Calculated properties

[r²SCAN] Ga2Ni5Sb in I4/mmm: lattice constant a = 3.741 Å, lattice constant c = 14.04 Å
[r²SCAN] Ge in P-3m1, Cr substituting for Ge, 1 in 36: lattice constant a = 4.003 Å, lattice constant c = 6.597 Å, mean distance from the doped site to its 4 nearest neighbours = 2.455 Å, change in volume per atom = 0.430 %
[r²SCAN] A15 CoV3, Fe_{V} defect, 1 of 24 replaced: lattice constant a = 4.602 Å, mean distance from the doped site to its 14 nearest neighbours = 2.654 Å, change in volume per atom = -0.862 %
[r²SCAN] Nb4Ir3Rh in Pmmm: lattice constant a = 3.863 Å, lattice constant b = 4.045 Å, lattice constant c = 8.080 Å
[r²SCAN] Nb4Pt in Fmmm: lattice constant a = 3.493 Å, lattice constant b = 4.359 Å, lattice constant c = 22.83 Å
[r²SCAN] Ni5Pt5Co2 in C2/m: lattice constant a = 11.30 Å, lattice constant b = 3.650 Å, lattice constant c = 8.356 Å
[r2SCAN+D3(BJ)] Ga2InTeSe2 in P1: lattice constant a = 3.938 Å, lattice constant b = 8.705 Å, lattice constant c = 10.44 Å
[r²SCAN] Zr2Pd9Al in P4/mmm: lattice constant a = 3.972 Å, lattice constant c = 11.79 Å
[r²SCAN] kesterite SnZnCuAgSe4, Ge_{Sn} defect, 1 of 4 replaced: lattice constant a = 5.810 Å, lattice constant c = 11.53 Å, mean distance from the doped site to its 4 nearest neighbours = 2.425 Å, change in volume per atom = -1.373 %
[r²SCAN] MnW2Ti in P4/nmm, Mo_{Mn} defect, 12.5% Mo-doped: lattice constant a = 4.359 Å, lattice constant c = 6.202 Å, mean distance from the doped site to its 8 nearest neighbours = 2.665 Å, change in volume per atom = 1.043 %
[r²SCAN] Ti2CrPt2CuAl2 in P-4m2, Zr substituting for Ti, 1 in 8: lattice constant a = 4.307 Å, lattice constant c = 6.168 Å, mean distance from the doped site to its 8 nearest neighbours = 2.719 Å, change in volume per atom = 1.515 %
[GGA-PBEsol] Ni2Fe in P-3m1, Mn_{Ni} defect, 1 of 18 replaced: lattice constant a = 2.470 Å, lattice constant c = 6.090 Å, mean distance from the doped site to its 12 nearest neighbours = 2.491 Å, change in volume per atom = 0.838 %
[GGA-PBEsol] In2YCsBr6 in R3: lattice constant a = 8.059 Å, lattice constant c = 21.01 Å
[r²SCAN] Sc3RuPd2 in P4/mmm: lattice constant a = 3.251 Å, lattice constant c = 9.865 Å
[r²SCAN] AuPd4 in Immm: lattice constant a = 2.802 Å, lattice constant b = 3.927 Å, lattice constant c = 14.03 Å, density = 13.40 g/cm³, mean distance to the nearest neighbour = 2.759 Å, shortest distance between two atoms = 2.748 Å
[r²SCAN] ZnHgSSe in Pm, Ga_{Zn} defect (site 1 of 3), 1 of 6 replaced: lattice constant a = 7.112 Å, lattice constant b = 4.073 Å, lattice constant c = 10.20 Å, mean distance from the doped site to its 4 nearest neighbours = 2.433 Å, change in volume per atom = 1.653 %